Simulation summary

With LDA (VWN), we obtain for Sr4H5F3 (P-43m) (remark: doubtful: it includes the strain energy of another functional's geometry) a formation energy referenced to the Fm-3m phases of SrF2 and SrH2 of 0.466 meV per atom.